Simulation summary

## hydroxylated monoclinic HfO2(-111), with 2.3 terminal OH and 2.3 bridging OH per nm², surface Hf atom (bonded to 6 O, and to Cl of the adsorbate; 1.5 Å below the adsorbate-free surface's top heavy atom) beside intact adsorbed SiCl2, coverage 0.76 per nm²
r2SCAN ΔSCF on r2SCAN+rVV10 geometries results
remark: its lab check passed, but had no case like this; at best metastable, as a reacted form is lower; less sure, as electrons probably drifted into a level that the hole pulls down; less sure for a transition metal in a compound
ΔBE(Hf 4f7/2) vs. the substrate peak: 0.23 eV
Hf 4f7/2 core-level shift from the substrate line (final-state part only): 0.03 eV